{"compound": "wurtzite aluminum nitride", "space_group": "P63mc, #186", "system": "K_Al, charge -2, atom: Al with 4 N at 1.80 to 1.92 Å, 3.2 Å from the defect", "method": "r²SCAN", "Al Bader charge q (ground state) [e]": 2.39, "change in Al Bader charge relative to the perfect crystal [e]": -0.01}